Simulation summary

r²SCAN gives rhombohedral MoF3 (No. 167) a bulk modulus B of 22 GPa.

r²SCAN gives hexagonal ThNi2Zn3 (No. 191) a net magnetization of 0.00 Bohr magnetons per atom.